Simulation summary

transition-state theory on optB88-vdW//r²SCAN+rVV10 (no better than guessing on published processes) run on TiN(111) having a complete layer of O at the next N positions with H on one O in three, as against amorphous SiO2 with 4.1 OH/nm², initial uptake of bis(cyclopentadienyl)dihydridomolybdenum with no inhibitor, precursor pressure at the surface 10 Pa (remark: r2SCAN+rVV10 missed its lab check on sticking probabilities; first steps on ideal surfaces, not a film's selectivity; one patch of a glass that a learned potential made; the limits are for a further step that takes 1 s or no time; the slab has a lower form; this approach missed its lab check on selectivity; uptake on SiO2 may be too high; uptake on oxidised TiN is rough) finished: lower limit of log10 of the uptake rate on oxidised TiN over that on SiO2 (150 °C) = -5.9, lower limit of log10 of the uptake rate on oxidised TiN over that on SiO2 (250 °C) = -4.6, upper limit of log10 of the uptake rate on oxidised TiN over that on SiO2 (150 °C) = -3.0, upper limit of log10 of the uptake rate on oxidised TiN over that on SiO2 (250 °C) = -2.5